DFT results

Calculations on NaTl (space group Fd-3m) (+2% biaxial strain in the (110) plane) with PET-MAD-S 1.6 (machine-learned potential) yield a strain-induced change in total energy of 2.549 meV atom⁻¹ and a mean biaxial stress (tension positive) of 0.738 GPa.